| compound | symmetry | case | method | remark | substitution energy [eV] |
|---|---|---|---|---|---|
| orthorhombic La2CuO4 | - | F_O (6-fold site), 1-in-16 replacement | HSE | - | -1.06 |
| InGa5N5Sb | P3m1 | As substituting for N (site 3 of 5), 1 in 15 | SOGGA | doubtful: it includes the strain energy of another functional's geometry | 1.10 |
| Sr3V2O8 | R-3m | Sc substituting for Sr (6-fold site), 1 in 12 | GGA-PBEsol | - | 1.67 |
| tantalum telluride TaTe4 | C2/c | Re_Ta, 1-in-6 replacement | PET-OMat-S (machine-learned potential) | - | 2.09 |
| α-Si3N4 | P31c | Au_Si (site 2 of 2), 1-in-12 replacement | HSE | doubtful: it includes the strain energy of another functional's geometry | 10.86 |
| scandium indium gallium nitride Sc4InGaN2 | P-6m2 | S_N, 1-in-8 replacement | DFT-LDA | doubtful: it includes the strain energy of another functional's geometry | 1.06 |
| inverse perovskite Ti3InN | - | Ca_In, 1-in-8 replacement | MS0 | doubtful: it includes the strain energy of another functional's geometry | 3.15 |
| zinc-blende ZnTe | - | Mo_Zn, 1-in-16 replacement | HSE | - | 3.58 |
| titanium germanide Ti5Ge3 | P-31m | Sn_Ge, 1-in-18 replacement | r2SCAN+D3(BJ) | doubtful: it includes the strain energy of another functional's geometry | 1.26 |
| In2Al5As7 | Cm | Zn substituting for Al (site 2 of 5), 1 in 15 | GGA-PBEsol | - | 1.10 |
| zirconium nickel copper silicide ZrNiCuSi2 | I-4m2 | Nb_Zr, 1-in-5 replacement | SevenNet-l3i5 (machine-learned potential) | - | 1.39 |
| monoclinic As2Se3 | - | Hg_As (site 1 of 2), 1-in-16 replacement | HSE06+D3(BJ) | doubtful: it includes the strain energy of another functional's geometry | 1.29 |
| CaMg3C4O12 | R32 | S substituting for O (site 2 of 3), 1 in 24 | GGA-PBEsol | - | 4.25 |
| Ti3VC2N2 | P4/mmm | W_V, 1-in-4 replacement | GGA-PBEsol | - | 1.03 |
| CoNi2Zn intermetallic | I4/mmm | Ir_Co, 1-in-8 replacement | MACE-MPA-0 (machine-learned potential) | - | -0.01 |
| calcium yttrium palladium germanide CaYPd5Ge2 | P4/mmm | As_Ge, 1-in-8 replacement | HSE | - | -0.40 |